Calculated properties

HSE06 on r2SCAN geometries predicts that an In atom (with a share of the trapped electrons; neighbours O at 2.15, 2.21, 2.22, 2.28 and 2.59 Å; nearest metal In at 2.96 Å; 1.9 Å from the defect) at an O vacancy (charge 0; the missing O was bonded to 2 In and 1 Zn; nearest metals In at 1.8 Å, In at 1.9 Å, Zn at 2.0 Å, Ga at 3.0 Å and Zn at 3.4 Å) in a-InGaZnO4 cooled at a rate of 3 × 10¹² K/s (remark: such values missed their lab check, which had only other elements; a learned potential made the glass) has a ¹¹⁵In quadrupolar coupling constant C_Q of 289 MHz and an EFG asymmetry parameter η of 0.03.